First-principles data

With vdW-DF-C09, we obtain for a two-dimensional (2D) nanosheet of rhombohedral Sb2SeTe2 [R3m] (number of layers: 2) (remark: doubtful) a VBM depth below vacuum of 5.60 eV.

With PBEsol, we obtain for the (11-20) surface of trigonal In3GaN3As [P3m1] (film 7.1 angstroms in thickness) a VBM depth below vacuum of 4.62 eV.